Computed values

We ran hybrid DFT (HSE06) on NaI3O8 in P-4 and found that its computed min. direct gap is 4.72 eV, its bandgap calculated with spin–orbit coupling (SOC) is 4.57 eV and its computed Eg^dir (with SOC) is 4.62 eV. We ran hybrid DFT (HSE06) on MnCa2Br6 in No. 162 and found that its computed min. direct gap is 5.09 eV. When MgH2Se2O8 in P21/c is calculated with hybrid DFT (HSE06), the computed min. direct gap is 5.76 eV and the bandgap calculated with spin–orbit coupling (SOC) is 5.77 eV. We ran hybrid DFT (HSE06) on Sn2InMnS5 in No. 4 and found that its computed min. direct gap is 0.66 eV and its bandgap calculated with spin–orbit coupling (SOC) is 0.58 eV. When KScP2O7 in P21/c is calculated with hybrid DFT (HSE06), the computed min. direct gap is 7.13 eV and the bandgap calculated with spin–orbit coupling (SOC) is 7.11 eV. We ran hybrid DFT (HSE06) on AmAtF in No. 129 and found that its computed min. direct gap is 2.02 eV. We ran hybrid DFT (HSE06) on CePbRa2O6 in No. 148 and found that its computed min. direct gap is 3.67 eV, its bandgap calculated with spin–orbit coupling (SOC) is 3.55 eV and its computed Eg^dir (with SOC) is 3.55 eV. We ran hybrid DFT (HSE06) on YNdS3 in No. 62 (remark: 4f levels left out) and found that its computed min. direct gap is 1.53 eV.